Calculated properties

| Crystal | Space group | Case | Functional | Result |
|---|---|---|---|---|
| Al2 Cr6 O1 | P-3m1, No. 164 | - | PBEsol+SOC | density of electronic states g(E) within roughly 0.2 eV on either side of the Fermi level 0.915 states/eV per atom |
| Cr1 V8 | I4/mmm, No. 139 | - | PBEsol | lowest Γ-point phonon frequency excluding acoustic modes (imaginary reported as negative) 161.0 cm-1 |
| YScCO | P63mc | on the lattice of YAlCO | r2SCAN | median photon energy of the optical transitions 4.551 eV |
| ordered HfSi1.25Ge0.75 | Cm, No. 8 | - | PET-OMat-S (machine-learned potential) | lowest Γ-point phonon frequency excluding acoustic modes (imaginary reported as negative) 88.41 cm-1 |
| Cd3 Se5 Te1 Zn3 | P3m1, No. 156 | - | WC | directionally averaged hole effective mass (harmonic mean) 0.238 m0 |
| In1 Ni3 | P63/mmc, No. 194 | at a pressure of 12 GPa | r2SCAN | magnetic moment 0.20 Bohr magnetons per atom |
| Ge1 Mn16 Pb1 | C2/m, No. 12 | - | PBEsol | bulk modulus B0 251 GPa |
| N4 Nb2 Ta1 V1 | Pmm2, No. 25 | - | r2SCAN | mean atomic volume 10.3 Å3/atom |
| Cd1 Pb3 Se1 Te3 | Cm, No. 8 | at a pressure of 6 GPa | HSE06 | mean atomic volume 28.4 Å3/atom |
| ZrV2S | Cmcm | - | HSE06 | heat of formation -0.88 eV per atom |
| Ca1 Fe1 Sb2 | P4/nmm, No. 129 | at a pressure of 1 GPa | r2SCAN | mean atomic volume 24.1 Å3/atom |
| Ba1 La2 O6 Pb1 | R-3, No. 148 | - | HSE06 | calculated direct gap Eg,dir 4.359 eV; median photon energy of the optical transitions 9.530 eV |
| Cd1 Mn1 Se2 | Cm, No. 8 | (001) in-plane biaxial strain of -1.6% | PET-OMat-S (machine-learned potential) | energy difference ΔE with respect to the unstrained lattice 3.521 meV per atom; mean in-plane stress (negative in compression) -1.297 GPa |
| Co1 Ir1 Sn1 V1 | F-43m, No. 216 | lattice fixed to that of MnIrCoSn | SOGGA | magnetic moment 0.74 Bohr magnetons per atom |
| Co1 La1 Zn3 | Pm-3m, No. 221 | at a pressure of 10 GPa | PET-OMat-S (machine-learned potential) | mean atomic volume 17.9 Å3/atom |
| InTaO4 | P21212 | - | r2SCAN | ΔE relative to the P2/c configuration 72.53 meV per atom |